Computed values

CF₂C(O)CHC(CF₂)O on Cu(111) | rev-vdW-DF2 (remark: this method missed its lab check) | energy of formation from H₂O(g), CH₄(g), HF(g) and H₂(g): 10.15 eV
Ge(110) surface with its remaining dangling bonds terminated by H, reaction SiH2Cl* → SiH* + HCl(g) (elimination from an adsorbed fragment; the group's Cl leaves with one of its own H atoms) at two bonded surface atoms (Ge-SiH2Cl and Ge-H), 1.36 nm² supercell | r2SCAN+rVV10 (remark: not checked against measurements) | forward reaction barrier, E_a,fwd: 2.62 eV | reverse reaction barrier relative to the adsorbed product state: 0.11 eV | overall barrier height, largest energy difference between any state and a later, higher one, counting desorption: 2.82 eV
chlorine-on-oxygen substitutional defect in amorphous indium-gallium-zinc oxide (In:Ga:Zn molar ratio of 5:1:3), O site with Ga–O = 1.88 Å and In–O = 2.16, 2.18, 2.23 Å before defect formation | DFT-HSE06 (remark: a learned potential made the glass; not checked against measurements; one site in one model) | E_CBM - E(1+/1-): -0.93 eV
cleavage of hydrogen from surface-bound CH₃C(CH₃)NCH, with CH₃C(CH₂)NCH and H both staying adsorbed, on CoSi₂(111) terminated by silicon | RPBE//rev-vdW-DF2 (remark: not checked against measurements) | ΔE of reaction with adsorbates at infinite separation: 0.45 eV
aqueous reaction H14F2Si10 (SMILES F[Si]1(F)[SiH]2[SiH2][SiH]3[SiH2][SiH]([SiH2]2)[SiH2][SiH]1[SiH2]3) + H2O2 → H14F2OSi10 (SMILES F[Si]1(F)O[SiH]2[SiH2][SiH]3[SiH2][SiH]([SiH2]2)[SiH2][SiH]1[SiH2]3) + H2O, undissociated species, c = 1 mol/L, pure H2O as implicit solvent only | DLPNO-CCSD(T)/CBS//B3LYP-D4 plus ωB97M-V/SMD solvation (remark: checked against only a few measurements) | Δ_rG(25 °C): -526.3 kJ mol⁻¹
neutral Ne atom interacting with a neutral Al atom in vacuum, lowest state identified, negative values mean the aluminum end is negative | scalar-relativistic r2SCAN | net electric dipole at a pair distance of 0.1 Å: 2.35 D | net electric dipole at a pair distance of 0.15 Å: -1.14 D | net electric dipole at a pair distance of 0.2 Å: -1.33 D | net electric dipole at a pair distance of 0.25 Å: -1.89 D | net electric dipole at a pair distance of 0.3 Å: -2.44 D | net electric dipole at a pair distance of 0.35 Å: -2.74 D
4H-SiC, Au-for-Si substitution (AuSi), polytype 4H, site Si(h), charge state 0, 3 unpaired e⁻, defect conc. 1E20/cm³ | r2SCAN + T-matrix and Boltzmann transport (remark: this method missed its lab check; leaves out scattering by the defect's spin or reorientation) | in-plane (⊥ c) lattice thermal conductivity at 300 K: 144 W/(m K) | c-axis lattice thermal conductivity κ_L at 300 K: 127 W/(m K)
amorphous SiO₂ with 4.1 OH/nm², reaction O-H* + Ta(NMe2)5 → O-Ta(NMe2)4* + HNMe2 (Ta(NMe2)5 = pentakis(dimethylamido)tantalum) at a full inhibitor layer of (dimethylamino)trimethylsilane (bound by SiMe3(NMe2) + H* → SiC3H9* + C2H7N; 2.8 per nm²), 1.45 nm² supercell, gas pressure 10 Pa | transition-state theory on rev-vdW-DF2//r2SCAN+rVV10 (remark: not checked against measurements; a higher saddle may lie on the way; one patch of a glass that a learned potential made; the slab has a lower form; with estimated vibrations) | log10 of the net rate per site in s⁻¹ at 150 °C, for this reaction in the absence of competing ones: -40.3 | log10 of the net rate per site in s⁻¹ at 250 °C, for this reaction in the absence of competing ones: -33.4 | log10 of the net rate per site in s⁻¹ at 350 °C, for this reaction in the absence of competing ones: -28.7
Au lattice-matched in-plane to an Os(0001) substrate | RPBE (remark: the same calculation in r2SCAN+rVV10 missed its lab check on wetting) | energy cost per film atom of growing monolayer 1 from strain-free bulk metal (negative when wetting is favoured): -0.40 eV | layer 2 addition energy per atom, relative to the equilibrium bulk metal: 0.00 eV | layer 3 addition energy per atom, relative to the equilibrium bulk metal: 0.06 eV | formation energy of the first monolayer per unit area, from the bulk metal and the bare substrate: -0.98 J m-2 | E_b per atom at 1 ML vs. free atoms (positive = bound): 2.86 eV | energy cost per atom of placing the first monolayer in the second layer, with the substrate's top layer above it: 1.76 eV
an O vacancy in amorphous InGaZnO4 (cooled at 270 K/ps), 168-atom sample no. 3, Fermi level at the conduction band minimum, against ½O2 | HISS (remark: a learned potential made the glass; not checked against measurements; corrected for the glass's own relaxation) | formation plus migration energy for long-range diffusion, from the lowest-energy site, charge state +2: 4.63 eV
c-Si, B–Au defect pair (BSi–AuSi), charge 0, spin 1, about C1 symmetry, nucleus: Si with 4 Si at 2.35 to 2.36 Å, 6.81 Å from the atom with the most spin | PBEsol on HSE06 geometries (remark: the ground state is unsure) | net spin within the atom's Voronoi cell: 0.030 electrons
perovskite phase of BaSnO₃, (111) epitaxial film at a biaxial misfit strain of -2%, R-3m phase | r2SCAN+rVV10 (remark: not checked against measurements) | mean distance between barium and its coordinating neighbours: 2.886 Å | minimum bond length around Ba: 2.856 Å | ECoN(Ba): 12.0 | maximum barium offset with respect to its site in the ideal structure: 0.00 Å | mean distance between tin and its coordinating neighbours: 2.042 Å | minimum bond length around Sn: 2.042 Å